AgAu (space group No. 123)
functional: r2SCAN+rVV10
cell volume per atom: 17 A^3/atom

W2Ni (space group I4/mmm), (100) surface, 8.0 Å film
functional: PBE
specific surface energy: 2.8 J/m²

HfNbC2 (space group No. 166)
functional: PET-OMAD-S (machine-learned potential)
formation energy per atom: -0.9 eV/atom

InGaAs2, (100) thin film, approximately 12 Å in thickness, {11-20}-oriented with respect to the parent hexagonal axes
functional: HSE06
ionization energy: 5.4 eV

Ru2CoNiAl4 (space group No. 166), point defect Mo_{Ru}, 1 of 8 replaced
functional: PBE
remark: doubtful: it includes the strain energy of another functional's geometry
substitutional energy: 2.2 eV

InGaS2 (space group No. 156), two-dimensional crystal, 2 monolayers
functional: r2SCAN+D3(BJ)
E_vac − E_CBM: 4.5 eV

TiSiC2 (space group No. 156), point defect In_{Si} (site 2 of 3), 1 of 9 replaced
functional: PBEsol
remark: doubtful
total spin moment m_s of the cell: 0.500 Bohr magnetons
largest on-site spin moment: 0.054 Bohr magnetons

Al3GaAs4 (space group No. 8)
functional: PBEsol+D3
mixing enthalpy with respect to P63mc GaAs and P63mc AlAs: 2.105 meV/atom

Ga4P3As (space group No. 115), point defect P_{i} (q = 0), 32 atoms per supercell, pure elements as reference
functional: PET-OMat-S (machine-learned potential)
formation energy E_f: 3.1 eV

Zn3Se2S (space group Imm2)
functional: BLYP
formation energy per atom: -0.8 eV/atom

HfZrN2 (space group P4/mmm), (110) surface, 11.4 Å film
functional: PBE
electronic density of states near the Fermi level (within about 0.2 eV): 0.326 states/eV per atom

W2SSe3 (space group No. 156), point defect Li_{i} (q = 0), 24 atoms per supercell, pure elements as reference
functional: rev-vdW-DF2
remark: doubtful: it includes the strain energy of another functional's geometry
formation energy E_f: 0.0 eV

Ge2Sb4SeTe7 (space group P1), neutral Se-on-Ge antisite (site 2 of 2), 28-atom cell, from the pure elements
functional: rVV10
remark: doubtful
formation energy E_f: 0.9 eV

GaP(11-20) surface (space group No. 166), slab thickness = 5.8 Å
functional: PBE
ionization energy: 5.0 eV
measured: GaP (F-43m): ionisation energy = 6.01 eV

In2PAs (space group No. 21), point defect S_{As}, biaxially strained by +1% in the (110) plane ({100} in cubic notation), substituted fraction 1/8
functional: MACE-MPA-0 (machine-learned potential)
substitutional energy: -0.2 eV

SnGe2Si3N8 (space group No. 6), point defect V_{N} (q = 0) (site 8 of 8), 28 atoms/cell
functional: PBE
calculated largest E_g near the Fermi energy: 1.536 eV
calculated electronic gap between occupied and empty levels: 0.000 eV